First-principles data

Calculations on a Zn atom (bonded to 4 O; 3.42 Å from the defect) at interstitial H (charge +1; as a hydroxyl; nearest metals Zn at 2.4 Å, In at 2.6 Å, In at 2.9 Å, In at 3.1 Å and Ga at 3.2 Å) in amorphous InGaZnO4 of low density (5.24 g/cm³) with HSE06 on r2SCAN geometries (remark: such values missed their lab check; a learned potential made the glass; the sign means little, as η is near 1) yield a quadrupole coupling C_Q of ⁶⁷Zn of -14.3 MHz.